- Mg1 Pt2 Sc2 (P4/mbm): DFT-r2SCAN D(EF) with spin-orbit interaction 0.72 per eV per atom, cohesive energy including spin-orbit coupling 5.07 eV per atom
- Ir1 Mg3 Pd2 (Cmmm): DFT-r2SCAN D(EF) with spin-orbit interaction 0.22 per eV per atom
- BaCoIrAs2 (I-4m2): DFT-r2SCAN D(EF) with spin-orbit interaction 0.55 per eV per atom
- Ag3 Ba2 Sn1 Zn4 (P-4m2): DFT-r2SCAN D(EF) with spin-orbit interaction 0.48 per eV per atom
- KNa2Hg4 (I4/mmm): DFT-r2SCAN D(EF) with spin-orbit interaction 0.38 per eV per atom
- La2Pt9Ga16 (Immm): DFT-r2SCAN D(EF) with spin-orbit interaction 0.32 per eV per atom
- CrCo2Ir (Amm2): DFT-r2SCAN D(EF) with spin-orbit interaction 0.63 per eV per atom, cohesive energy including spin-orbit coupling 4.81 eV per atom
- Na2 Ni2 Se4 U1 (P-1): DFT-r2SCAN D(EF) with spin-orbit interaction 0.30 per eV per atom
- Hf6CoBi2 (P-62m): DFT-r2SCAN D(EF) with spin-orbit interaction 0.56 per eV per atom
- Co14 Ni1 Pt1 (Amm2): DFT-r2SCAN D(EF) with spin-orbit interaction 0.80 per eV per atom, cohesive energy including spin-orbit coupling 4.65 eV per atom
- Sc2Mg3AgAu2 (P-4m2): DFT-r2SCAN D(EF) with spin-orbit interaction 0.48 per eV per atom
- O56 P16 Ta7 (P-1): DFT-r2SCAN D(EF) with spin-orbit interaction 0.10 per eV per atom, cohesive energy including spin-orbit coupling 5.85 eV per atom
- Pa1 S6 Sc2 Tl3 (C2/m): r2SCAN+rVV10 D(EF) with spin-orbit interaction 0.64 per eV per atom
- PrAuBi2 (P4/nmm): r2SCAN+rVV10 D(EF) with spin-orbit interaction 0.34 per eV per atom
- B4 Hf1 Mg1 (P6/mmm): DFT-r2SCAN D(EF) with spin-orbit interaction 0.11 per eV per atom, cohesive energy including spin-orbit coupling 6.01 eV per atom
- Au12 La2 Si7 (P-3): DFT-r2SCAN D(EF) with spin-orbit interaction 0.27 per eV per atom